Calculations on BaNi$_{2}$Al$_{5}$ (Immm, no. 71) with r2SCAN meta-GGA yield an absorption cross section per unit volume of a small sphere in water from 400 to 700 nm of 16 μm²/μm³ and an absorption cross section per unit volume of a small sphere in water from 700 to 1350 nm of 5.9 μm²/μm³.

Calculations on Ba2ScO4 (I4/mmm) with r2SCAN meta-GGA yield an absorption cross section per unit volume of a small sphere in water from 400 to 700 nm of 4.9 μm²/μm³ and an absorption cross section per unit volume of a small sphere in water from 700 to 1350 nm of 16 μm²/μm³.

Calculations on Pd$_{3}$Ag$_{2}$Sn (Cmmm, no. 65) with r2SCAN meta-GGA yield an absorption cross section per unit volume of a small sphere in water from 400 to 700 nm of 22 μm²/μm³ and an absorption cross section per unit volume of a small sphere in water from 700 to 1350 nm of 4.8 μm²/μm³.

With r2SCAN meta-GGA, we obtain for Mo$_{12}$PtGe$_{3}$ (Pmmm, no. 47) an absorption cross section per unit volume of a small sphere in water from 400 to 700 nm of 8.7 μm²/μm³ and an absorption cross section per unit volume of a small sphere in water from 700 to 1350 nm of 3.1 μm²/μm³.

Calculations on CaIn2Bi3 (C2/c) with r2SCAN+rVV10 yield an absorption cross section per unit volume of a small sphere in water from 400 to 700 nm of 12 μm²/μm³ and an absorption cross section per unit volume of a small sphere in water from 700 to 1350 nm of 2.5 μm²/μm³.

With r2SCAN meta-GGA, we obtain for DyAuSn (P6$_{3}$mc, no. 186) an absorption cross section per unit volume of a small sphere in water from 400 to 700 nm of 10 μm²/μm³ and an absorption cross section per unit volume of a small sphere in water from 700 to 1350 nm of 2.5 μm²/μm³.

With r2SCAN meta-GGA, we obtain for Zr4Sn (Imma) an absorption cross section per unit volume of a small sphere in water from 400 to 700 nm of 14 μm²/μm³ and an absorption cross section per unit volume of a small sphere in water from 700 to 1350 nm of 4.8 μm²/μm³.

Calculations on Ca$_{5}$Mg$_{2}$In (Pbam, no. 55) with r2SCAN meta-GGA yield an absorption cross section per unit volume of a small sphere in water from 400 to 700 nm of 47 μm²/μm³ and an absorption cross section per unit volume of a small sphere in water from 700 to 1350 nm of 5.1 μm²/μm³.